Formula & Symmetry & System & Method & Shortest N-Cu distance [Å] \\
\hline
Cu & Fm-3m & Ta-N pair (Ta on Cu's site and interstitial N), 108-site supercell, 1.90 Å apart, sharing 4 host neighbours, N beside 5 Cu & r2SCAN & 1.92 \\